Simulation summary

Task: estimate the r²SCAN result for Mg19Zn8N18 (I4/mmm).
Answer: shear modulus 31 GPa and Young's modulus 83 GPa

Task: estimate the r2SCAN+U result for Cu2Ta4O11 (P2/c).
Answer: shear modulus 50 GPa and Young's modulus 139 GPa